Simulation summary

Calculations on the gas-phase dissociation Zn(SMe)2⁻ → Zn(SMe)⁻ + SMe with ωB97M-V//ωB97X-D3(BJ) (remark: not checked against measurements) yield a D(0 K) of 2.20 eV.